Calculated properties

- Mo1 Se4 Ta1 [P$\bar{6}$m2]: rVV10 formation energy per atom -0.7 eV/atom
- γ-LiBO$_2$: PBEsol formation energy per atom -2.5 eV/atom [observed: LiBO2 (P21/c): formation enthalpy -1032.2 kJ/mol, or -2.6745 eV/atom (298.15 K)]
- ordered Sc$_{0.625}$In$_{0.375}$N [Immm]: PET-OMAD-S (machine-learned potential) formation energy per atom -1.2 eV/atom
- Mg2 S2 Se3 Te1 Zn4 [C2]: LDA (remark: doubtful: it includes the strain energy of another functional's geometry) formation energy per atom -0.9 eV/atom
- O8 Pb2 Ti3 [C2/m]: HSE06 formation energy per atom -2.6 eV/atom
- TaTiVSi6 [Fmm2]: PBEsol formation energy per atom -0.5 eV/atom
- Ag2 Te1 [P2$_1$2$_1$2$_1$]: r2SCAN formation energy per atom -0.1 eV/atom [observed: Ag2 Te1 (P21/c): formation enthalpy -37.2 kJ/mol, or -0.129 eV/atom (298 K)]
- K3 Rb3 S2 Se3 Te1 [R3]: HSE06 formation energy per atom -1.0 eV/atom
- Co1 F6 Rb1 [R$\bar{3}$m]: r²SCAN+rVV10 formation energy per atom -2.1 eV/atom
- Pb2GeSn [R-3m]: vdW-DF-C09 formation energy per atom 0.3 eV/atom
- Al3 Nb1 Rh1 Ru3 [Amm2]: BLYP formation energy per atom -0.7 eV/atom
- Al9 Nb2 Ti1 [Fmmm]: PBEsol formation energy per atom -0.4 eV/atom
- ordered Ba$_{0.5}$Sr$_{0.5}$O$_2$ [Pmmm], 1 + 1 superlattice: MACE-MPA-0 (machine-learned potential) formation energy per atom -2.0 eV/atom
- Ni2 P2 Y1 [P$\bar{3}$m1]: PBEsol formation energy per atom -1.0 eV/atom
- O6 Pb3 Sn1 [R$\bar{3}$]: r2SCAN formation energy per atom -1.3 eV/atom
- La4 O4 Pb3 Sn1 [I4mm]: r2SCAN formation energy per atom -2.4 eV/atom
- Ca2HgF6 [Immm]: AM05 (remark: doubtful: it includes the strain energy of another functional's geometry) formation energy per atom -3.0 eV/atom
- Hf1 N4 Ti1 Zr2 [P3m1]: LDA formation energy per atom -2.1 eV/atom
- Cd3 Hg1 S3 Te1 [P3m1]: r2SCAN formation energy per atom -0.6 eV/atom
- Cu1 I1 O2 Sr2 [R$\bar{3}$m]: PBEsol formation energy per atom -2.0 eV/atom
- Ba1 Mg1 Se4 Sn1 [P4/nbm]: r²SCAN+SOC (remark: doubtful: it includes the strain energy of another functional's geometry) formation energy per atom -1.3 eV/atom
- As2 Ga3 In1 N2 [Pm]: HSE06 formation energy per atom -0.1 eV/atom
- Al2 In1 N1 Sb2 [Cm]: revTPSS (remark: doubtful: it includes the strain energy of another functional's geometry) formation energy per atom -0.2 eV/atom
- Hg3 Mg1 S2 Se2 [R3m]: HSE06 formation energy per atom -0.6 eV/atom